Calculated properties

Within Boltzmann transport with scattering in proportion to the density of states (r²SCAN's bands fitted to HSE06's, with spin-orbit coupling), PbGeO₃ (R-3, no. 148) (temperature: 900, bands: hse06, doping: 21) is found to have a Seebeck coefficient at 900 K and an electron concentration of 10²¹ cm⁻³ with a scattering rate proportional to the density of states of -127 uV/K and a p-type Seebeck coefficient S (p = 10²¹ cm⁻³, T = 900 K, τ⁻¹ ∝ DOS) of 26 uV/K.